LDA predicts that Y2SeSTe (space group No. 44) has an energy of mixing from Y2Se2Te and Y2S2Te in the Immm structure of 11.03 meV/atom, a shear modulus (Hill average) of 25.34 GPa, a Young's modulus (Hill average) of 64.70 GPa, a Poisson's ratio (Hill average) of 0.277, a longitudinal speed of sound in a polycrystal of 4.138 km/s and a transverse speed of sound in a polycrystal of 2.299 km/s.